ωB97M-V without VV10//ωB97X-D3(BJ) run on gaseous SnH3(hmds), name: (bis(trimethylsilyl)amido)trihydridotin (remark: not checked against measurements) finished: mean static electronic polarisability = 24.9 Å3
ωB97M-V without VV10//ωB97X-D3(BJ) run on gaseous SbH2(NHtBu), name: (tert-butylamido)dihydridoantimony (remark: not checked against measurements) finished: mean static electronic polarisability = 15.2 Å3
ωB97M-V without VV10//ωB97X-D3(BJ) run on gaseous V(NHMe)4, name: tetrakis(methylamido)vanadium (remark: not checked against measurements) finished: mean static electronic polarisability = 19.7 Å3
ωB97M-V without VV10//ωB97X-D3(BJ) run on gaseous Se(NH2)(NHtBu), name: amido(tert-butylamido)selenium (remark: not checked against measurements) finished: mean static electronic polarisability = 14.5 Å3